Computed values

A C atom (bonded to 3 H and Pt) of intact adsorbed Pt(MeCp)Me3 on pristine Mo(110) (coverage 0.89 per nm²) was studied in r2SCAN on r2SCAN+rVV10 geometries (remark: partly dissociated, with a bond stretched by over 18%), where its Bader effective charge of carbon in the ground state equals -0.18 e and its Bader electrons gained by the adsorbate upon core-hole creation (overestimates the charge transfer) equals 0.63.